Relaxed structures from a DFT study of the aqueous cleavage of the Ge-Ge bond of GeH(GeH3)(OH)-GeH3 (a cluster model of germanium) by F⁻ with NH4⁺; 3 further explicit waters, its parts already together

They can include metastable forms and fragments. Learned potentials proposed many of the starting structures.

The reactants' complex (1 F, 3 Ge, 18 H, 1 N and 4 O atoms, singlet), relaxed in B3LYP-D4 in a continuum of water:
27
pbc="F F F"
O 0.009 -1.705 -0.079
Ge -1.794 -1.457 -0.358
Ge -2.65 0.071 1.348
Ge -2.126 -0.661 -2.643
F 1.998 1.742 1.313
N 1.033 -0.523 2.227
O 0.293 2.135 -0.615
O 1.436 -0.114 -1.775
O 3.654 0.36 -0.146
H 0.541 -1.174 -0.729
H -2.375 -2.875 -0.148
H -2.186 1.517 1.074
H -4.192 0.05 1.339
H -2.156 -0.334 2.753
H -1.653 0.799 -2.775
H -3.627 -0.727 -2.992
H -1.343 -1.533 -3.645
H 1.42 0.418 1.912
H 0.295 -0.384 2.924
H 1.78 -1.085 2.644
H 0.633 -1.026 1.394
H 0.914 2.033 0.16
H -0.582 1.904 -0.267
H 0.96 0.706 -1.502
H 2.301 -0.027 -1.311
H 3.089 0.948 0.429
H 4.325 0.943 -0.531

The products' complex (1 F, 3 Ge, 18 H, 1 N and 4 O atoms, singlet), relaxed in B3LYP-D4 in a continuum of water:
27
pbc="F F F"
O -0.546 -0.215 0.903
Ge 0.624 -1.558 0.675
Ge 2.662 -0.75 -0.389
Ge -0.986 -0.666 -3.023
F 1.078 -1.974 2.381
N -3.101 -0.94 0.802
O 0.21 1.449 3.05
O 1.986 2.816 1.28
O 0.005 2.075 -0.464
H -3.523 -1.103 1.719
H -0.135 -2.815 0.218
H 2.282 0.108 -1.602
H 3.496 -1.966 -0.824
H 3.435 0.085 0.645
H -2.172 -0.324 -2.108
H -0.138 0.595 -3.264
H -1.511 -1.193 -4.371
H -0.123 0.831 2.363
H -3.658 -0.215 0.343
H -3.229 -1.797 0.259
H -1.533 -0.513 0.879
H -0.114 -1.745 -2.359
H 0.876 1.978 2.562
H 2.733 2.211 1.148
H 1.344 2.577 0.566
H -0.236 1.219 -0.027
H 0.273 1.828 -1.362

An intermediate (1 F, 3 Ge, 18 H, 1 N and 4 O atoms, singlet), relaxed in B3LYP-D4 in a continuum of water:
27
pbc="F F F"
O 0.423 -0.95 -1.603
Ge 1.633 -2.054 -0.86
Ge 0.632 -3.847 0.458
Ge -2.269 -0.841 0.314
F 2.49 -0.981 0.347
N -0.325 2.115 1.706
O -1.655 2.66 -0.737
O 2.159 1.777 0.434
O 0.676 1.728 -1.923
H -0.898 2.435 0.89
H 2.715 -2.257 -1.929
H 1.725 -4.883 0.77
H -0.492 -4.478 -0.376
H 0.081 -3.231 1.752
H -3.274 0.39 0.076
H -3.416 -1.865 0.745
H -1.905 -0.408 1.816
H -0.885 2.338 -1.262
H -0.711 1.221 2.039
H -0.353 2.805 2.463
H 0.658 1.976 1.366
H -0.437 -0.963 -1.076
H -2.269 1.905 -0.704
H 2.361 0.822 0.475
H 1.751 1.884 -0.456
H 0.958 1.966 -2.82
H 0.627 0.736 -1.905

An intermediate (1 F, 3 Ge, 18 H, 1 N and 4 O atoms, singlet), relaxed in B3LYP-D4 in a continuum of water:
27
pbc="F F F"
O -0.008 1.899 0.265
Ge -0.829 1.162 1.715
Ge -1.092 -1.255 1.643
Ge -1.449 0.65 -2.733
F 0.695 1.338 2.774
N 1.118 -1.869 -1.536
O -2.859 1.125 0.321
O 2.221 0.344 -0.356
O 2.882 -0.205 2.291
H 0.816 -2.546 -0.827
H -1.685 2.176 2.482
H -2.289 -1.648 2.526
H -1.354 -1.668 0.188
H 0.193 -1.917 2.165
H -0.032 1.056 -3.351
H -2.247 0.777 -4.108
H -1.19 -0.929 -2.879
H -0.522 1.734 -0.555
H 1.56 -1.026 -1.065
H 0.292 -1.564 -2.08
H 1.793 -2.317 -2.166
H -2.561 1.019 -0.625
H -3.282 1.998 0.347
H 1.463 0.946 -0.166
H 2.562 0.11 0.538
H 3.674 0.252 2.611
H 2.129 0.356 2.58
